First-principles data

Within vdW-DF-cx, YPd3Au4 [Immm] is found to have a near-Fermi-level density of states (DOS, window half-width ≈ 0.2 eV) of 0.374 states/eV per atom.
The (010) surface of Co5Pt6Cu [Cmmm] (5.7 Å film) was studied in PBEsol, where its near-Fermi-level density of states (DOS, window half-width ≈ 0.2 eV) equals 1.542 states/eV per atom, its spin polarization near the Fermi level equals -61.64 % and its largest local spin magnetic moment μ_spin equals 2.095 μ_B.
The (010) surface of Mn2GeO4 [Pbam] (13.9 Å film) was studied in PBEsol (remark: not the ground state), where its near-Fermi-level density of states (DOS, window half-width ≈ 0.2 eV) equals 0.165 states/eV per atom and its spin polarization near the Fermi level equals 60.30 %.
a (10-11)-oriented KRuO₃ surface [R-3m] (thickness t = 4.5 Å) was studied in AM05, where its near-Fermi-level density of states (DOS, window half-width ≈ 0.2 eV) equals 0.793 states/eV per atom.
a (11-20)-oriented PdSn surface [P6₃/mmc] (thickness t = 6.1 Å) was studied in HSE06, where its near-Fermi-level density of states (DOS, window half-width ≈ 0.2 eV) equals 0.394 states/eV per atom.
a (110)-oriented In₂Sn surface [C2/m] (thickness t = 8.4 Å) was studied in LDA, where its near-Fermi-level density of states (DOS, window half-width ≈ 0.2 eV) equals 0.432 states/eV per atom.
Within MS0, a (11-20)-oriented SrPt₂Si surface [P6₂22] (thickness t = 4.1 Å) is found to have a near-Fermi-level density of states (DOS, window half-width ≈ 0.2 eV) of 0.349 states/eV per atom.
Within PBEsol, a (010)-oriented W₄Mo₂C₃ surface [Cm] (thickness t = 18.0 Å) is found to have a near-Fermi-level density of states (DOS, window half-width ≈ 0.2 eV) of 0.655 states/eV per atom.
The (100) surface of Ir8Rh [I4/mmm] (4.1 Å film) was studied in HISS, where its near-Fermi-level density of states (DOS, window half-width ≈ 0.2 eV) equals 0.683 states/eV per atom.
a (010)-oriented Sr₂AgAl surface [P2₁/m] (thickness t = 4.7 Å) was studied in vdW-DF3-opt2, where its near-Fermi-level density of states (DOS, window half-width ≈ 0.2 eV) equals 0.888 states/eV per atom.
Within PBEsol, GdRu2B2 [Fddd] is found to have a near-Fermi-level density of states (DOS, window half-width ≈ 0.2 eV) of 0.386 states/eV per atom, a spin polarization near the Fermi level of 7.51 % and a largest local spin magnetic moment μ_spin of 6.946 μ_B.
Within r2SCAN, Sc5In4Ga [P4/mmm] is found to have a near-Fermi-level density of states (DOS, window half-width ≈ 0.2 eV) of 0.765 states/eV per atom.